{"formula": "Cu2SnP2", "sg": "P-3m1", "xc": "HSE06 hybrid DFT", "remark": "doubtful: it includes the strain energy of another functional's geometry", "formation energy from the elements [eV per atom]": 0.02}
{"formula": "Fe1 H3 Na1", "sg": "P63/mmc", "xc": "DFT (PBEsol)", "formation energy from the elements [eV per atom]": -0.11}